First-principles data

At the rev-vdW-DF2 level, a vacancy of S in free-standing monolayer WS2 (2H) under 2% biaxial compression shows a stable charge state at midgap Fermi level of 0.00 e.

At the DD-RSH-CAM level, interstitial As in GaAl7N8 (space group Cm) (an ordered alloy) (remark: this charge state isn't settled) shows a r_min(As–N), charge state q = +5 of 1.76 angstrom, a r_min(As–N), charge state q = +3 of 1.86 angstrom, a r_min(As–N), charge state q = 0 of 1.76 angstrom and a r_min(As–N), charge state q = -1 of 1.84 angstrom.

According to transition-state theory on RPBE with r2SCAN+rVV10's prefactor, a single Sn adatom on clean TiN(100) (remark: the same calculation in r2SCAN+rVV10 missed its lab check on barriers; the program warned about an electronic state) has a rate constant k_hop(25 °C) per path, easiest direction of 45 s⁻¹, a rate constant k_hop(100 °C) per path, easiest direction of 5900 s⁻¹, a rate constant k_hop(250 °C) per path, easiest direction of 1.5e+06 s⁻¹ and a rate constant k_hop(400 °C) per path, easiest direction of 3.4e+07 s⁻¹.

According to r2SCAN+rVV10, the reaction HfCp(NMe2)3 → Hf(C5H5)(NMe2)2* + NMe2* (opening one of the surface's Si-N bonds; HfCp(NMe2)3 = (cyclopentadienyl)tris(dimethylamido)hafnium) on amorphous Si3N4 bearing 4.3 fluorine atoms and 4.3 NH groups per square nanometer (1.16 nm² supercell) (remark: crowded by its periodic images; one patch of a glass that a learned potential made; the saddle covers only part of the step; the slab has a lower form) has a qB(reacting Si, TS) from Bader charge analysis of 3.12 e and a qB(reacting Hf, TS) from Bader charge analysis of 2.36 e.

At the RPBE ΔSCF on r2SCAN+rVV10 geometries level, a C atom (bonded to H and 2 C, and to 2 Ru of the surface) of intact adsorbed 3-hexyne on Ru(0001)-(1×1)-H with H in all fcc hollows (0.99 nm⁻² coverage) (remark: not checked against measurements; at best metastable, as a reacted form is lower; a bond of the surface opens) shows a core-level C 1s binding-energy shift (relative to C bonded to 2 C in gaseous hexyne, after adding the adsorbate-free surface's work function) of -0.70 eV.

At the HSE06 on r2SCAN geometries level, a Ga atom (bonded to 4 O; 3.88 Å from the defect) at an O vacancy holding one H (charge -1; as H on metal; the missing O was bonded to 2 In and 1 Ga; nearest metals Ga at 1.8 Å, In at 1.8 Å, In at 2.0 Å, Ga at 3.2 Å and Ga at 3.2 Å) in a-InGaZnO (In:Ga:Zn = 1:3:2) (remark: such values missed their lab check; a learned potential made the glass; it may ionize in a larger cell; metals trap two of the electrons, and in HSE06 such forms are almost never as stable as charge +1; the sign means little, as η is near 1) shows a ⁷¹Ga quadrupole coupling C_Q (eQV_zz/h) of 18.9 MHz.

According to PBEsol ΔSCF on r2SCAN+rVV10 geometries, a surface Mo atom (bonded to H, 2 O and 10 Mo; 1.1 Å below the adsorbate-free surface's top heavy atom) beside reacted B2H6 (split into B2H5 (on Mo and O) and H (on Mo)) on O-covered Mo(110) (0.50 ML, threefold sites, 2×1) (0.89 nm⁻² coverage) (remark: its lab check passed, but had no case like this; other products may be lower) has a Mo 3d5/2 core-level binding energy relative to EF (calibrated against one experimental peak) of 228.25 eV and a Mo 3d5/2 core-level shift with respect to the substrate line of 0.35 eV.

At the rev-vdW-DF2 level, a 3-layer stack of WSi2N4 in AbBcBbA BcCaCcB AbBcBbA stacking (stacking listed bottom to top, anions in uppercase) (remark: not checked against measurements) shows a separation of the closest atomic planes of layers 1 and 2 (numbered bottom to top) of 2.997 angstrom and a separation of the closest atomic planes of layers 2 and 3 (numbered bottom to top) of 2.997 angstrom.

At the HSE06 ΔSCF on r2SCAN+rVV10 geometries level, a C atom (in a molecule with no bond to the surface; bonded to H and 2 N; C-N 1.33 Å) of intact adsorbed 1,2,4-triazole on amorphous SiO2 with 4.1 OH per nm² (coverage 0.69 per nm²) (remark: its lab check passed, but had no case like this; one small patch, and a learned potential made the glass; the surface is metastable, as it has a lower form) shows a C 1s core-level binding energy (CLBE, from the surface's pre-adsorption vacuum level, aligned to one measured peak) of 292.98 eV.

According to rev-vdW-DF2, P in place of one Ni atom in the top plane of the Ni-terminated δ-Ni2Si(100) surface (axes b < a < c) (remark: metastable, as the impurity lies lower away from the site) has a Δz of P from the topmost clean-surface atoms (positive outward) of 0.01 angstrom, a displacement Δr of P from its nominal lattice site of 0.12 angstrom, a P–Ni nearest-neighbour distance of 2.40 angstrom, a P–Si nearest-neighbour distance of 2.49 angstrom, a QTAIM charge of P of -0.42 e and a maximum host-atom displacement of 0.39 angstrom.

According to a mean-field microkinetic model on rev-vdW-DF2 (worse than guessing on published processes), the three-pulse thermal ALD process for Mo3Si with MoO2Cl2 first, SiH4 second and H2 third on Si-terminated Mo3Si(110) (doses: 10 Pa for 2 s then 100 Pa for 10 s then 100 Pa for 10 s, with 5 s purges) (remark: this model missed its lab check; some by-products' volatility is assumed; saturation is unsure, as dense layers rebuild the surface; self-limited growth, off the film's composition, with solid SiO2 favoured) has a net Mo growth per cycle at 200 °C of 0.32 atoms/nm², a net Si growth per cycle at 200 °C of 0.65 atoms/nm², a net Mo growth per cycle at 300 °C of 1.3 atoms/nm² and a net Si growth per cycle at 300 °C of 2.7 atoms/nm².

At the HSE06 on r2SCAN geometries level, an In atom (neighbours O at 2.06, 2.10, 2.12, 2.27, 2.32 and 2.58 Å; nearest metal Zn at 2.97 Å; 3.65 Å from the defect) at interstitial H (charge 0; as H on metal; nearest metals Zn at 1.8 Å, Zn at 1.8 Å, Ga at 2.5 Å, Zn at 2.9 Å and Zn at 3.0 Å) in a-InGaZnO (In:Ga:Zn = 1:1:2) (remark: a learned potential made the glass; the structure isn't a minimum in HSE06; this method's Ga and In couplings were 30 to 70% too small in two measured radicals; the isotropic part lacks core polarization; this form is never the stable one in HSE06) shows an isotropic ¹¹⁵In HFCC of -13.7 MHz, a ¹¹⁵In hyperfine coupling tensor principal component (smallest in magnitude) of -13.2 MHz, an A_mid(¹¹⁵In) (hyperfine principal value of intermediate magnitude) of -13.7 MHz and a largest-magnitude eigenvalue of the In-115 hyperfine matrix of -14.1 MHz.

At the r2SCAN meta-GGA level, an O atom (bonded to 1 In and 2 Ga at 1.85 to 2.14 Å) in a-InGaZnO (In:Ga:Zn = 4:2:3) (no defects, quench #6) (remark: such values missed their lab check; a learned potential made the glass) shows a C_Q(¹⁷O) of 4.84 MHz and an electric field gradient asymmetry parameter of 0.58.

According to HISS + transition-state theory with r2SCAN prefactors, interstitial H in amorphous InGaZnO4 of low density (4.75 g/cm³) (168-atom sample no. 3) (remark: a learned potential made the glass; the activation energy is too high, to judge by measurements) has a log D (base 10, D in cm²/s) at 100 °C with EF pinned at the CBM and trapping in the -1 charge state of -25.6, a log D (base 10, D in cm²/s) at 200 °C with EF pinned at the CBM and trapping in the -1 charge state of -20.6, a log D (base 10, D in cm²/s) at 300 °C with EF pinned at the CBM and trapping in the -1 charge state of -17.3 and a log D (base 10, D in cm²/s) at 400 °C with EF pinned at the CBM and trapping in the -1 charge state of -15.0.

At the r2SCAN-D4//ωB97X-D3(BJ) level, Cl⁻ production by DEA to gas-phase CoCl2(PH3) with CoCl(PH3) as the neutral fragment (remark: not checked against measurements) shows a 0 K thermochemical threshold energy of -0.18 eV.

At the ωB97M-V without VV10//ωB97X-D3(BJ) level, gaseous CoH(CO)4 (name: tetracarbonylhydridocobalt) shows a dipole moment μ of 0.53 D.

At the optB88-vdW//rev-vdW-DF2 level, the reaction CuI* → Cu* + I* on Al-terminated θ-CuAl2(001) precovered with 10.9 Al per nm² (surface cell area 1.46 nm²) (remark: the same calculation in rev-vdW-DF2 missed its lab check on clean surfaces' barriers; an adsorbed state may be short-lived; it may split as it lands; the saddle has no imaginary mode on a rigid slab) shows an activation energy from the adsorbed reactant of 0.20 eV.

At the ωB97M-V/C-PCM//B3LYP-D4 level, aqueous-phase Si–N bond cleavage by H2O in the silicon nitride model cluster Si(NH2)2(OH)-N(SiH3)2 (associative reaction in pure water with 3 more waters included explicitly) (remark: this method missed its lab check; probably overstates the barrier, as another protonated group would leave first; ωB97M-V's Si-N barriers are far below those from measured etch rates) shows an overall free-energy barrier ΔG‡ (25 °C, largest climb from the reactants or any earlier minimum, even an off-pathway one) of 65.9 kJ/mol and a common logarithm of the transition-state theory (TST) rate per bond per second in pure water at 25 °C of 1.3.

According to HSE06 hybrid DFT, a regular Si-O bond near the interface of monoclinic HfO2(001) on amorphous SiO2 (0.6 Å into the amorphous SiO2 from interface 1, total charge 0, reaction: Si-O + H2 → Si-H + H-O) (remark: one path at one site in one model; the bonds that change differ from those named; may include a change elsewhere in the stack; not checked against measurements) has an energy difference between final and initial states, E_f − Ei of 1.03 eV.

According to r2SCAN on HSE06 geometries, a substitutional palladium dopant (Pd_Si) in Si (charge -1, spin 1/2, about C1 symmetry, nucleus: Si with 4 Si at 2.35 to 2.38 Å, 3.67 Å from the atom with the most spin, mean of 2 alike) (remark: not the lowest state that a search found; the ground state is unsure; rough, as it's sensitive to the k-mesh; the isotropic part lacks core polarization) has a ²⁹Si Fermi contact term of -22.5 MHz and an anisotropic part b of the silicon-29 hyperfine interaction (where A∥ = a + 2b) of -2.45 MHz.

At the r2SCAN-D4//ωB97X-D3(BJ) level, the gas-phase reaction e + BH2Br → BH2 + Br⁺ + 2e (remark: not checked against measurements) shows a 0 K thermochemical threshold energy of 16.31 eV.

At the scalar-relativistic r2SCAN level, an isolated pair of neutral He and V atoms (lowest electronic state found, head-on collision, by centre-of-mass energy) (remark: not checked against measurements) shows a closest-approach distance at 300 eV of 0.3665 angstrom, a closest-approach distance at 1000 eV of 0.2132 angstrom and a closest-approach distance at 3000 eV of 0.1107 angstrom.

At the LAK on r2SCAN geometries level, an O atom (bonded to 2 In and 2 Zn; 3.01 Å from the defect) at an O vacancy (charge +2; the missing O was bonded to 1 In, 1 Ga and 2 Zn; nearest metals Zn at 2.1 Å, Zn at 2.2 Å, In at 2.4 Å, Ga at 2.5 Å and In at 3.0 Å) in a-InGaZnO (In:Ga:Zn = 2:1:3) (remark: such values missed their lab check; a learned potential made the glass) shows a C_Q(¹⁷O) of 2.67 MHz.

According to PBEsol ΔSCF on HSE06 geometries, a Hf atom (bonded to 6 O at 1.99 to 2.30 Å and 1 Hf at 3.52 Å; 2.1 Å from the defect's centre; 4.0 Å into the orthorhombic Hf0.5Zr0.5O2 from the interface) at an O vacancy (charge -2; 5.7 Å into the orthorhombic Hf0.5Zr0.5O2 from the interface) in a stack of o-phase Hf0.5Zr0.5O2(100) on an amorphous SiO2 layer (remark: atoms' shifts narrowly missed their lab check; one small model of the interface; the alloy is an ordered stand-in; the frozen core made Hf's shifts 21% too large in test molecules) has a Hf 4f CLS vs. the same atom with the defect absent of -1.12 eV, an initial-state Hf 4f binding energy shift relative to the same atom in the defect-free structure of -0.57 eV and a final-state contribution to the Hf 4f core-level shift relative to the same atom without the defect of -0.55 eV.

According to r2SCAN+rVV10, wurtzite AlN with Sr on 8.33% of the cation sites and Si on 8.33% of the cation sites (stress-free, one quasi-random Al40Sr4Si4N48 cell, single domain) (remark: this method missed its lab check) has a piezoelectric charge constant d33 of 5.1 pm/V, a piezoelectric charge constant d31 of -2.1 pm/V, a piezoelectric charge constant d15 of -4.1 pm/V and an effective piezoelectric coefficient d33,f of a clamped film along c of 3.71 pm/V.

At the ωB97X-D3(BJ) level, gaseous CCl2BrI (name: bromodichloroiodomethane) shows a Hirshfeld atomic charge of C of -0.02 e, a Hirshfeld (stockholder) charge of each Cl atom of -0.01 e, a Hirshfeld atomic charge of Br of 0.00 e and a Hirshfeld atomic charge of I of 0.04 e.

At the rev-vdW-DF2 level, BCl2/Cu(111), clean surface (coverage 1.14 × 10¹⁴ cm⁻², molecular state) shows a d_min(B_ads-Cu_surf) of 2.11 angstrom.

At the HSE06-D3(BJ)//r2SCAN+rVV10 level, the reaction Ru(tmm)(CO)3 → Ru(tmm)(CO)2* + CO (Ru(tmm)(CO)3 = tricarbonyl(trimethylenemethane)ruthenium) at a full inhibitor layer of bis(dimethylamino)dimethylsilane (bound by SiMe2(NMe2)2 + H* → SiC4H12N* + C2H7N; 1.7 per nm²), less one molecule per cell, on amorphous HfO2 with 6.7 OH per nm² (1.19 nm² cell) (remark: not checked against measurements; one patch of a glass that a learned potential made) shows an E(adsorbed products) − E(separated reactants) of -0.16 eV and a reaction energy from the separated reactants to the separated products of 0.28 eV.

According to rev-vdW-DF2//r2SCAN+rVV10, the reaction GaCl3(g) + H* → GaCl2* + HCl(g) (exchange with a surface group; the two bonds swap partners) at a surface Ge atom next to Si on H-covered Si(001)-2×1 (2.36 nm² cell) (remark: not checked against measurements) has an adsorption energy before reaction (negative if bound) of -0.65 eV, a reaction energy from separated reactants to separated products of -0.07 eV, a reaction energy to the adsorbed product state, referenced to the separated reactants, before desorption of -0.38 eV and an energy of desorption of the gaseous product of 0.31 eV.

At the ωB97M-V/SMD//B3LYP-D4 level, the first transition state in the aqueous cleavage of the Si-O bond of Si(OH)3-OPO(OH)2 (a cluster model of phosphosilicate glass) by HF with H3O⁺ (3 further explicit waters, etchant at 1 mol/L, its parts already together, associative path; at this point: Si-F forms and 2 H transfers) shows a Wiberg bond order (WBO) of the silicon–oxygen bond to the leaving group of 0.63, an IAO partial charge of the central Si of 1.94 e, an IAO-derived partial atomic charge on the O being displaced of -0.97 e and a Wiberg index of the developing Si···F bond of 0.20.

According to CCSD(T)//ωB97X-D3(BJ), I⁻ production by DEA to gas-phase ZrI2 with ZrI as the neutral fragment (remark: not checked against measurements; a ground state's spin is unsure) has a 0 K thermochemical threshold energy of 1.02 eV.

At the ωB97X-D3(BJ) level, the transition state of the gas-phase ligand exchange Ir(acac)(cod) + BH3 → IrH(cod) + BH2OC(CH3)(CHC(CH3)(O)) (singlet path, step 2 of 2; acac: acetylacetonate, cod: 1,5-cyclooctadiene) shows a distance between the B and O atoms that become bonded in the reaction of 1.49 angstrom and a bond order (Mayer) of the B–O bond formed on going from reactants to products of 0.84.